| Compound | Space group | Theory | Reflectance at 450 nm [%] | Reflectance at 550 nm [%] | Reflectance at 633 nm [%] | Reflectance at 650 nm [%] |
|---|---|---|---|---|---|---|
| Hf2PTe | #194 | r²SCAN | 35 | 38 | 47 | 49 |
| BaSrAgAu | F-43m | r²SCAN | 45 | 31 | 34 | 37 |
| AlCoFe4 | #123 | r²SCAN | 51 | 52 | 55 | 56 |
| IrLa | #194 | r²SCAN | 46 | 47 | 43 | 42 |
| Ca2Au4ZnSi3 | P-4m2 | r²SCAN | 54 | 54 | 53 | 52 |
| Co4Fe | #139 | r²SCAN | 53 | 50 | 48 | 49 |
| YAg2Al3 | P6/mmm | r²SCAN | 57 | 62 | 60 | 59 |
| CsCl-type LiMg | - | r²SCAN | 73 | 80 | 75 | 72 |
| AlCu4ScTiZn | #123 | r²SCAN | 38 | 41 | 47 | 49 |
| CoMoTiV | #216 | r²SCAN | 65 | 64 | 68 | 67 |
| Cu5Ni5Y2 | #47 | r²SCAN | 59 | 59 | 59 | 60 |
| Zr4Zn3Al | P4/mmm | r²SCAN | 54 | 50 | 53 | 54 |